optB88-vdW//rev-vdW-DF2 gives Co(acac)3 adsorbed on Co(0001) (acac: acetylacetonate) (remark: the same calculation in rev-vdW-DF2 missed its lab check on binding energies) a harmonic ΔG_ads at 200 °C, 10 Pa of -0.97 eV, a harmonic ΔG_ads at 300 °C, 10 Pa of -0.61 eV and a harmonic ΔG_ads at 400 °C, 10 Pa of -0.26 eV.

finite-field PBEsol gives those unreacted S-H bonds that were held in place (6 per cell) around the step S-H* + SiMe3(NMe2) → S-SiMe3* + HNMe2 on zinc-blende ZnS(110), with one H2S for each top Zn, a third of them split into SH and H (1.2 nm² cell) (remark: not checked against measurements; the product may have lower forms; each bond is taken as a local mode) a summed IR stretch intensity (after the step, E ⊥ surface) of 58 km/mol.

DFT (PBEsol) gives the band of the N-C stretch of CH3 bonded to N (mixed with the C-C stretch of CH3 bonded to C; the lower in wavenumber of 2 such; one mode per cell) at the reacting site before the step (O)2Hf(NEtMe)2* + H2O → (O)2Hf(NEtMe)(OH)* + HNEtMe (earlier: Hf(NEtMe)4 binds at O-H and loses NEtMe as HNEtMe, then the grafted group loses NEtMe as HNEtMe to another O-H) on amorphous SiO2 with 4.1 OH per nm² (1.5 nm² cell) (remark: not checked against measurements; one small patch, and a learned potential made the glass; rough, from few k-points) an IIR per cell (in-plane, x + y) of 200 km/mol.

r2SCAN+rVV10 predicts that a polar tetragonal (P4mm) PbZr0.5Ti0.5O3(001) slab between the (001) faces of two short-circuited platinum electrodes (16 cation planes thick, ending in (Zr,Ti)O2 below and PbO above, ordered alloy, fcc Pt strained to fit the film, abrupt single-domain model, polarized away from the top interface, at the interface that the polarization points toward) (remark: not checked against measurements) has an areal density of Zr(film)–Pt(electrode) contacts of 12.6 per nm², a shortest Zr(film)–Pt(electrode) distance of 2.93 Å and a mean separation of film Zr and electrode Pt atoms in contact across the interface of 2.93 Å.

DFT (r2SCAN) predicts that zb-AlN:Sr,Zr with Sr on 8.33% and Zr on 8.33% of cation sites (fully relaxed, single Al40Sr4Zr4N48 SQS) (remark: not checked against measurements) has a unit-cell dimension a of 4.511 Å.

DFT (r2SCAN) gives an O atom (bonded to 3 Ga and 1 Zn at 1.84 to 2.23 Å) in non-crystalline In–Ga–Zn oxide with [In]:[Ga]:[Zn] = 1:4:1 (sample 8, generated by quenching, no defect introduced) (remark: such values missed their lab check; a learned potential made the glass) a ¹⁷O C_Q of 3.33 MHz and an electric field gradient asymmetry parameter of 0.74.

PBE0-D3(BJ)//ωB97X-D3(BJ) gives the gas-phase dissociative ionization e⁻ + As(NH2)(OtBu)2 → As(OtBu)2⁺ + NH2 + 2 e⁻ (remark: not checked against measurements) a reaction threshold energy from thermochemistry at 0 K of 9.40 eV.

PBEsol on HSE06 geometries gives Mg on Ga's site next to Zn on Ga's site in wurtzite GaN (P63mc) (charge -1, spin 1/2, about C1 symmetry, nucleus: Ga with 4 N at 1.93 to 1.95 Å, 3.64 Å from the atom with the most spin) (remark: the isotropic part lacks core polarization) a gallium-69 contact hyperfine constant of -21.9 MHz and a Ga-69 dipolar hyperfine constant A_dip (A∥ = A_iso + 2A_dip) of 0.53 MHz.

r2SCAN ΔSCF on r2SCAN+rVV10 geometries gives a C atom (in C4H12N2Sn; bonded to 3 H and N; C-N 1.44 Å; one of 2 alike) of reacted Sn(NMe2)4 (split into C4H12N2Sn (on Al and N), C2H6N (on Al and N) and C2H6N (on Al)) on bare AlN(10-10) (coverage 0.59 per nm²) (remark: not checked against measurements; other products may be lower) a C 1s XPS peak shift in binding energy, referenced to the C site bonded to 3 H and N in the gas-phase TDMASn precursor of -1.30 eV, an initial-state shift ΔE_init(C 1s) relative to C bonded to 3 H and N in a free Sn(NMe2)4 molecule of -0.18 eV and a screening part of the carbon 1s chemical shift, ref. C bound to 3 H and N in gaseous TDMASn of -1.12 eV.

PBEsol on rescaled r2SCAN geometries gives an extra N atom in amorphous Ta75Si25 (mean over cells, most stable site half filled in equilibrium with ideal N2 gas) (remark: not checked against measurements; the glass itself settled at a site, which makes this unsure; a most stable site has a host atom moved to another place, and a lower one may have been missed; a learned potential made the glass) a log10 of the gas pressure in bar at 25 °C of -98.8, a log10 of the gas pressure in bar at 100 °C of -77.1 and a log10 of the gas pressure in bar at 400 °C of -38.7.

r2SCAN on HSE06 geometries gives a hydrogen–vacancy defect pair (H_{i}–V_{O}) in zircon-type ZrSiO4 (charge -2, spin 1/2, about C1 symmetry, nucleus: O with 1 Si at 1.72 Å and 2 Zr at 2.11 to 2.23 Å, 3.81 Å from the atom with the most spin) (remark: in a test radical the isotropic part was over 25% off the all-electron value) an isotropic ¹⁷O HFCC of -19.3 MHz and an anisotropic ¹⁷O hyperfine coupling constant b (A∥ = a + 2b) of -1.99 MHz.

ωB97M-V/SMD//B3LYP-D4 with no outer waters predicts that [Mg(C4H5O6)(H2O)5]⁺(aq) (octahedral, singlet, ligand bound by 1 carboxyl O, protonated at alcohol O ×2 and carboxyl O; ligand, in any protonation state: L-tartrate) has an E_HOMO of -10.356 eV, a lowest unoccupied MO energy (orbital may be spatially diffuse) of 0.447 eV, a continuum solvation free energy ΔG_solv of -377.5 kJ/mol and a μ (center-of-mass origin) of 21.65 D.

DFT (r2SCAN) gives a Ga atom (bonded to 5 O; 3.85 Å from the defect) at interstitial H (charge -1; as a hydroxyl; nearest metals Ga at 2.6 Å, In at 2.7 Å, Ga at 2.8 Å, Ga at 3.1 Å and Ga at 3.2 Å) in amorphous indium gallium oxide with an atomic In:Ga ratio of 1:5 (remark: not checked against measurements; a learned potential made the glass; metals trap two of the electrons, and in HSE06 such forms are almost never as stable as charge +1; includes a lasting rearrangement of the glass; without the cell's charged background, about 0.2 eV higher per unit of positive charge; with the core hole its sign may differ) an initial-state Ga 1s core-level binding energy shift relative to the Ga average in the defect-free film of -0.14 eV and a Ga 1s binding energy shift without final-state effects, relative to the same atom in the absence of the defect of 0.05 eV.

r2SCAN+rVV10 gives (0001)-oriented wurtzite-type AlN between Ru(0001) electrodes at zero bias (8 cation planes thick, hcp Ru strained to fit the film, abrupt single-domain model, with 1/3 N added for each outermost cation at its top interface, polarized toward the top interface, at the interface that the polarization points away from) (remark: not checked against measurements) an areal density of N(film)–Ru(electrode) contacts of 12.0 per nm², a shortest N(film)–Ru(electrode) distance of 2.17 Å, a mean separation of film N and electrode Ru atoms in contact across the interface of 2.21 Å, an areal density of Al(film)–Ru(electrode) contacts of 16.0 per nm², a shortest Al(film)–Ru(electrode) distance of 2.81 Å and a mean separation of film Al and electrode Ru atoms in contact across the interface of 2.91 Å.

optB86b-vdW on r2SCAN geometries gives vacancy-mediated zinc diffusion in AlOs (Pm-3m) (substitutional on the Os site, paired with V_Os) (remark: the same calculation in r2SCAN missed its lab check; an upper bound) an activation energy of diffusion at a fixed vacancy concentration of 2.69 eV.

r2SCAN+rVV10 predicts that Pt_2 on single-layer MoTe2 (most stable structure that is 3D or stands on the surface) has a shortest Pt-Pt internuclear distance in the cluster of 2.37 Å, a shortest interatomic distance to Te in the surface of 2.58 Å, a Q_Bader of the cluster of -0.58 e, a sum of the Hirshfeld spin moments of the cluster atoms of 1.6 μB and an E_adh, frozen free-cluster reference (positive = bound) of 2.70 eV.

LAK on r2SCAN geometries gives bulk SiGe (F-43m) in which 3.12% of the germanium sites are occupied by cadmium (impurity density 7.3×10²⁰ cm⁻³) (long-range-ordered alloy, regularly spaced neutral dopants, constrained to the pristine r2SCAN cell, no SO coupling) (remark: not checked against measurements; its carriers are neither clearly free nor bound) a host-core-aligned shift of the conduction band minimum (CBM) with doping of 0.080 eV, a retained spectral weight at the conduction band minimum (CBM) of 97 %, a Cd contribution to the conduction band minimum of 1.0 % and a CBM spin splitting (minority − majority) of 0.012 eV.

r2SCAN+rVV10 predicts that Sb5 adsorbed on single-layer 1T-SnS2 (unreacted with the surface) (remark: this method missed its lab check) has a ΔE(upright or heaped − flat-lying) of -1.40 eV.

r2SCAN on r2SCAN+rVV10 geometries gives a surface Si atom (bonded to Si and 2 Ge, and to C of the adsorbate; 0.5 Å below the adsorbate-free surface's top heavy atom) beside intact adsorbed RuCp2 on bare Si0.5Ge0.5(100) slab with surface dimers buckled in a p(2 × 2) pattern (surface coverage 0.82 nm⁻²) (remark: one random arrangement of the alloy; partly dissociated, with a bond stretched by over 18%) a ground-state QTAIM charge of Si of 0.76 e and a QTAIM charge of Si in the presence of the core hole, including the hole's charge of -0.38 e.

hybrid DFT (HSE06) predicts that C substituting for O, with H added, near the a-Al2O3/a-InGaZnO4 interface (6.3 angstroms inside the InGaZnO4 (amorphous) from interface 2) (remark: one site in one model; the passivant doesn't stay bonded at the defect; this method missed its lab check) has a C-13 Fermi contact hyperfine constant A_iso of the most spin-polarized atom, charge state +4 of -10.4 MHz.

r2SCAN+rVV10 predicts that Sb_6 supported on non-terminated Si(100) with a p(2×2) buckled-dimer structure (unreacted with the surface) (remark: this method missed its lab check) has a ΔE(upright or heaped − flat-lying) of 0.67 eV.

ωB97M-V/SMD//B3LYP-D4 gives the second transition state of the Si-N bond-breaking wet-etch reaction between aqueous H3PO4 and Si(NH2)(OH)2-NH2 (SiN_x cluster model) (3 further explicit waters, etchant at 1 mol/L, associative path; at this point: H transfer) a Si-N Wiberg bond order (bond to the leaving group) of 0.65, a net atomic charge of the silicon centre from intrinsic atomic orbitals of 1.83 e and a net atomic charge of the leaving N from IAO population analysis of -0.97 e.

DFT (r2SCAN) predicts that an O vacancy near the SiO2/Al0.25Ga0.75N interface, polar faces of Al0.25Ga0.75N (2.7 Å into amorphous SiO2 from interface 2 (N face, (000-1), of Al0.25Ga0.75N), site bonded to 2 Si) (remark: one site in one model; shallow levels aren't counted; includes a wider rearrangement of the stack) has an energetically favoured charge state with EF at the top of the Al0.25Ga0.75N valence band of 2 e and a stable charge state at the CBM of Al0.25Ga0.75N of 0.00 e.

HSE06-D3(BJ) on r2SCAN+rVV10 geometries predicts that one S atom on free-standing graphene with a single C vacancy whose 3 rim atoms are replaced by N (where it lands) has a total spin moment Ms of 1 μB.

hybrid DFT (HSE06) predicts that substitutional sodium on the bismuth site (Na_{Bi}) in rhombohedral bismuth selenide (each chemical potential set to the energy per atom of the pure element) (remark: not checked against measurements) has a ΔHf (EF = E_VBM + Eg/2) of -0.58 eV, a ground-state defect charge for EF − EV = Eg/2 of -2 e, a formation energy (charge +2, Fermi level at VBM) of 0.13 eV and a formation energy (charge -2, Fermi level at VBM) of 0.25 eV.

PW6B95-D3(BJ)//ωB97X-D3(BJ) predicts that the reactant complex of the gas-phase ligand exchange Cu(P(CH3)3)(acac) + Zn(C2H5)2 → Cu(P(CH3)3)(C2H5) + Zn(C2H5)(acac) (singlet; acac: acetylacetonate) (remark: not checked against measurements) has an enthalpy relative to the separated reactants at 298 K of -72.5 kJ/mol.

r2SCAN+rVV10 predicts that the etch step *Ga + *AsH2 + HF(g) → *Ga-F + AsH3(g) (HF turning AsH2 into AsH3, with its F going to Ga; once the site has reacted with 2 HF) on clean In0.5Ga0.5As(110) surface (1.46 nm² surface cell) (remark: not checked against measurements; a higher saddle may lie on the way; the alloy is an ordered stand-in; the saddle covers only a later part of the step) has a forward barrier from the adsorbed state of 0.42 eV and a TS energy relative to isolated reactants of -0.13 eV.

DFT (r2SCAN) gives vacancy-mediated manganese diffusion in TiRu (Pm-3m) (substitutional on the Ti site, paired with V_Ti) (remark: not checked against measurements; an upper bound; a lower path may be missing; activation energies built on it missed their lab check) a migration barrier in all three dimensions of 2.62 eV and a highest saddle-point energy for solute jumps, relative to the most stable solute–vacancy pair of 2.32 eV.

BEEF-vdW on rev-vdW-DF2 geometries predicts that an ordered monolayer of the sulfonic acid C18H38O3S (R-SO3H → RSO3* + ½ H2, R = octadecyl) on Pt(111) (clean surface) (areal density 4.28 nm⁻², 2-molecule supercell) (remark: not checked against measurements) has a bare-surface work function Φ0 of 5.92 eV.

HISS gives O_i near the a-Al2O3/a-In3GaZn2O8 interface (interface 2, 6.2 Å into a-In3GaZn2O8, bonds to 1 In + 2 O (q = +2) and to 2 In + 1 Zn (q = -2)) (remark: one site in one model; a metastable level in HSE06; the defect moves or rebonds away from this site; not converged with the cell's size; its depth differs with its charge; the same calculation in HSE06 missed its lab check) a (-1/-2) charge transition level above the a-In3GaZn2O8 VBM of 1.94 eV.

RPBE//rev-vdW-DF2 gives Ta(CH3)3Cl2 adsorbed on Al-terminated Al3Ta(110) precovered with 17.2 Al per nm² (1.4 nm² cell) (remark: the same calculation in rev-vdW-DF2 missed its lab check on clean surfaces) an adsorption energy, with more negative values meaning stronger binding of 0.27 eV.

DFT (r2SCAN) gives an In atom (bonded to 6 O; 3.57 Å from the defect) at an O vacancy (charge +2; the missing O was bonded to 2 Ga and 2 Zn; nearest metals Ga at 2.1 Å, Zn at 2.2 Å, Zn at 2.3 Å, Ga at 2.4 Å and In at 3.4 Å) in amorphous InGaZnO4 (cooled at 3 K/ps) (remark: not checked against measurements; a learned potential made the glass; without the cell's charged background, about 0.2 eV higher per unit of positive charge; with the core hole its sign may differ) an initial-state In 1s core-level binding energy shift relative to the In average in the defect-free film of 0.41 eV and an In 1s binding energy shift without final-state effects, relative to the same atom in the absence of the defect of 0.17 eV.